First-principles data

DFT-r2SCAN run on Co₂WNbTa₂ (Fmm2, orthorhombic) (remark: metallic, and in good metals electrons carry most of the heat) finished: bulk over shear modulus = 2.63, longitudinal sound speed = 5.18 km/s, transverse sound speed = 2.61 km/s, mean sound speed = 2.92 km/s, Debye temperature = 353 K, minimum lattice thermal conductivity = 0.95 W/(m K)
r²SCAN+rVV10 run on Cs₂O₂ (Immm, orthorhombic) finished: bulk over shear modulus = 4.49, longitudinal sound speed = 2.77 km/s, transverse sound speed = 1.15 km/s, mean sound speed = 1.30 km/s, Debye temperature = 131 K, minimum lattice thermal conductivity = 0.33 W/(m K)
DFT-r2SCAN run on Ga₃Zn₄MgLa₂ (P-4m2, tetragonal) (remark: metallic, and in good metals electrons carry most of the heat) finished: bulk over shear modulus = 1.47, longitudinal sound speed = 4.66 km/s, transverse sound speed = 2.78 km/s, mean sound speed = 3.08 km/s, Debye temperature = 337 K, minimum lattice thermal conductivity = 0.77 W/(m K)
DFT-r2SCAN run on Ir₄YSr (F-43m, cubic) (remark: metallic, and in good metals electrons carry most of the heat) finished: bulk over shear modulus = 2.94, longitudinal sound speed = 4.37 km/s, transverse sound speed = 2.11 km/s, mean sound speed = 2.37 km/s, Debye temperature = 268 K, minimum lattice thermal conductivity = 0.69 W/(m K)
DFT-r2SCAN run on GaCo₄Fe₇ (P-1, triclinic) (remark: metallic, and in good metals electrons carry most of the heat) finished: bulk over shear modulus = 1.88, longitudinal sound speed = 6.15 km/s, transverse sound speed = 3.43 km/s, mean sound speed = 3.82 km/s, Debye temperature = 502 K, minimum lattice thermal conductivity = 1.4 W/(m K)
DFT-r2SCAN run on Sc4ZrCo5 (P4/mmm) (remark: metallic, and in good metals electrons carry most of the heat) finished: bulk over shear modulus = 1.59, longitudinal sound speed = 5.74 km/s, transverse sound speed = 3.36 km/s, mean sound speed = 3.72 km/s, Debye temperature = 443 K, minimum lattice thermal conductivity = 1.1 W/(m K)
DFT-r2SCAN run on YAgGa2Al (I-4m2) (remark: metallic, and in good metals electrons carry most of the heat) finished: bulk over shear modulus = 1.62, longitudinal sound speed = 5.10 km/s, transverse sound speed = 2.96 km/s, mean sound speed = 3.29 km/s, Debye temperature = 367 K, minimum lattice thermal conductivity = 0.86 W/(m K)
DFT-r2SCAN run on In₂Au₄Ag₃ (C2/m, monoclinic) (remark: metallic, and in good metals electrons carry most of the heat) finished: bulk over shear modulus = 5.86, longitudinal sound speed = 3.19 km/s, transverse sound speed = 1.19 km/s, mean sound speed = 1.35 km/s, Debye temperature = 153 K, minimum lattice thermal conductivity = 0.45 W/(m K)
r²SCAN+rVV10 run on C18H18AuN6NaO2S6 (P-1) finished: bulk over shear modulus = 2.92, longitudinal sound speed = 3.09 km/s, transverse sound speed = 1.50 km/s, mean sound speed = 1.68 km/s, Debye temperature = 220 K, minimum lattice thermal conductivity = 0.65 W/(m K)
r²SCAN+rVV10 run on SnPd₄Sb₁₂ (Im-3, cubic) (remark: metallic, and in good metals electrons carry most of the heat) finished: bulk over shear modulus = 3.24, longitudinal sound speed = 3.86 km/s, transverse sound speed = 1.81 km/s, mean sound speed = 2.03 km/s, Debye temperature = 207 K, minimum lattice thermal conductivity = 0.48 W/(m K)
r²SCAN+rVV10 run on Cr₂InTe₄ (Fd-3m, cubic) (remark: metallic, and in good metals electrons carry most of the heat) finished: bulk over shear modulus = 3.18, longitudinal sound speed = 3.54 km/s, transverse sound speed = 1.67 km/s, mean sound speed = 1.87 km/s, Debye temperature = 182 K, minimum lattice thermal conductivity = 0.41 W/(m K)
DFT-r2SCAN run on Nb₂ScBa₃O₉ (P-3m1, trigonal) (remark: metallic, and in good metals electrons carry most of the heat) finished: bulk over shear modulus = 1.69, longitudinal sound speed = 6.89 km/s, transverse sound speed = 3.96 km/s, mean sound speed = 4.40 km/s, Debye temperature = 545 K, minimum lattice thermal conductivity = 1.4 W/(m K)